Crystal & Symmetry & System & Method & Remark & Indium-115 quadrupole coupling constant eQV_zz/h [MHz] & net unpaired spin inside the atomic Voronoi polyhedron [electrons] \\
\hline
cubic indium oxide & - & Ge–F complex (Ge_In–F_i), charge +1, spin 1/2, on the In site with 6 O at a mean 2.18 Å, about C1 symmetry, nucleus: In with 6 O at 2.12 to 2.28 Å, 3.55 Å from the atom with the most spin & r2SCAN on HSE06 geometries & a lower, rearranged state exists & 138 & -0.002 \\
IGZO (InGaZnO4) & P2/m & Li–H complex (Li_Zn–H_i), Ga and Zn ordered in rows, charge +1, spin 1/2, about C1 symmetry, nucleus: In with 6 O at 2.14 to 2.29 Å and 1 H at 2.41 Å, 4.75 Å from the atom with the most spin & DD-PBE0 on HSE06 geometries & - & 200 & 0.000 \\